Relaxed structures from a DFT study of the recoil ejection of HF from the surface of initially bare amorphous HfO2, then modified (added HF: 10.0 per nm²)

They can include metastable forms, forms that only their symmetry keeps from distorting, and reference structures, such as a clean host or a free molecule. Many lattices were held, and may come from another functional. Learned potentials proposed many of the starting structures, and made any amorphous part.

A slab (12 F, 18 H, 28 Hf and 59 O atoms), relaxed in r2SCAN with the first 49 atoms held:
117
Lattice="11.0452 0 0 -0.3012 10.8186 0 0 0 27.3" pbc="T T F"
H 3.936 6.808 2
O 4.147 7.473 2.655
H 0.503 1.544 3.021
H 2.618 3.776 3.005
O 1.034 0.885 3.479
O 1.971 3.436 3.627
H 6.892 8.544 3.691
O 1.544 9.102 3.87
O 9.528 8.735 4.066
Hf 3.057 7.979 4.209
H 4.377 10.627 4.22
O 2.018 6.307 4.3
O 4.565 9.685 4.312
O 6.901 8.257 4.61
Hf -0.088 9.996 4.559
O 10.165 4.413 4.75
Hf 2.333 1.742 4.914
O 4.261 1.958 4.916
Hf 1.026 4.792 4.981
H 6.879 6.044 4.958
O 9.872 0.572 5.287
O 6.962 5.309 5.578
O 7.571 2.533 5.751
Hf 8.725 8.243 5.782
O 1.72 0.124 5.932
Hf 5.617 9.168 6.042
O 1.548 3.061 6.13
Hf 8.717 4.309 6.109
O 3.958 7.954 6.117
Hf 5.618 2.347 6.356
O 9.403 6.454 6.39
O 10.53 9.066 6.431
O 5.564 0.263 6.567
Hf 8.797 1.012 6.78
O 7.66 9.826 6.836
O 0.983 5.385 6.872
O 5.046 4.194 6.951
O 6.887 7.56 6.973
O 9.74 2.813 7.215
Hf 6.206 5.764 7.69
O 1.466 8.172 7.661
Hf 0.733 10.249 7.7
Hf -0.152 6.857 7.828
Hf 0.517 3.438 7.92
O 7.726 4.499 7.956
O 4.279 2.079 8.061
O 6.846 1.814 8.203
Hf 3.387 7.977 8.179
O 5.192 9.052 8.168
O 9.985 0.17 8.228
O 4.215 6.145 8.307
O 0.99 1.479 8.356
Hf 5.215 0.336 8.61
O 2.796 10.218 8.564
O 10.354 5.048 8.685
O 9.36 8.087 8.743
Hf 3.983 3.959 8.784
Hf 7.314 8.69 8.791
O 2.029 3.995 9.163
O 6.743 6.837 9.478
Hf 7.544 3.161 9.567
O 6.658 10.474 9.589
O 0.434 9.844 9.711
O 5.75 4.11 9.772
Hf 10.764 1.023 9.967
O 0.392 6.937 9.976
O 8.836 1.689 10.206
O 2.978 8.164 10.206
O -0.037 3.08 10.275
O 4.444 0.159 10.501
O 3.756 2.828 10.547
O 8.293 4.743 10.685
Hf 10.321 5.102 10.707
F 3.461 5.532 10.724
Hf 10.027 8.554 10.652
Hf 2.28 10.14 10.654
O 7.925 8.684 10.825
O 1.587 1.098 11.057
O 6.657 2.105 11.244
Hf 1.897 3.145 11.18
H 5.002 0.178 11.294
Hf 7.881 0.24 11.263
Hf 2.034 6.784 11.331
O 9.578 10.491 11.316
Hf 7.451 6.553 11.381
O 9.478 6.813 11.604
O 1.088 5.037 11.661
Hf 5.199 3.341 11.813
O 0.9 8.631 11.914
O 5.806 5.332 12.044
F 5.881 10.454 12.391
F 3.072 10.075 12.599
F 9.903 4.182 12.679
F 4.536 1.535 12.85
F 3.286 3.74 12.753
H 5.535 5.705 12.896
F 6.7 7.563 12.926
H 0.978 8.846 12.856
F 2.753 7.065 13.131
O 0.891 2.743 13.196
H 0.083 3.317 13.212
H 8.878 4.759 13.169
O 8.378 0.569 13.409
F 8.031 5.28 13.449
H 9.298 0.47 13.683
H 5.51 8.22 13.787
H 1.492 3.065 13.885
O 5.925 3.472 13.895
H 3.925 8.057 13.88
H 7.762 0.199 14.111
H 6.712 3.997 14.113
Hf 4.507 10.771 14.138
O 4.685 8.599 14.181
H 5.673 2.796 14.586
F 6.308 10.435 14.912
F 2.985 10.411 15.211
F 5.062 1.559 15.288
